Computed values

bare TiN(100), reaction Ru(tmm)(CO)3 → Ru(tmm)(CO)2* + CO* (Ru(tmm)(CO)3 = tricarbonyl(trimethylenemethane)ruthenium) at a full inhibitor layer of iodoethane (bound by EtI → C2H5* + I*; 1.7 per nm²), 1.78 nm² cell by r2SCAN+rVV10 (remark: an unconfirmed saddle) => Bader charge of the reacting Ti atom at the transition state 1.86 e, Bader charge of the reacting Ru atom at the transition state 0.78 e, Bader charge of the reacting C atom at the transition state 0.81 e